DFT results

Compound; Space group; Case; Functional; Remark; Result
Al7Mo; Pm-3; neutral carbon interstitial, 32-atom supercell, referenced to the pure elements; optB86b-vdW; doubtful: it includes the strain energy of another functional's geometry; formation enthalpy 1.24 eV
NaLiGeTeO6; R3; Sn substituting for Ge, 1 in 4; DFT-r2SCAN; -; "unit-cell edge length a 5.122 angstrom; c-axis lattice parameter 15.45 angstrom; average distance from the dopant site to its 6 nearest neighbors 2.063 angstrom; per-atom volume change ΔV/V0 2.659 %"
HfZrSeS3; -; sheet; DFT-PBEsol; doubtful: it includes the strain energy of another functional's geometry; mixing energy relative to isostructural HfZrSe4 and HfZrS4 sheets 1.360 meV atom⁻¹
zirconium digermanide (ZrGe2); Cmcm; -; DFT-PBEsol; -; formation energy -0.71 eV per atom